Computed values

With r2SCAN meta-GGA, we obtain for an O atom (neighbours Ga at 1.94 Å (which has 4 O), Zn at 2.04 Å (4 O), In at 2.26 Å (4 O), In at 2.32 Å (6 O); 2.91 Å from the defect) at an O vacancy holding one H (charge +1; as H on metal; the missing O was bonded to 2 In and 1 Zn; nearest metals In at 1.9 Å, In at 2.0 Å, In at 3.2 Å, Zn at 3.4 Å and In at 3.4 Å) in InGaZnO4 (amorphous, low density, 5.53 g/cm³) (remark: not checked against measurements; a learned potential made the glass; includes a lasting rearrangement of the glass; without the cell's charged background, about 0.2 eV higher per unit of positive charge; with the core hole its sign may differ) an initial-state oxygen 1s core-electron binding energy minus its mean value in the film without defects of 0.12 eV and a defect-induced initial-state shift in the O 1s binding energy of the same atom of -0.55 eV.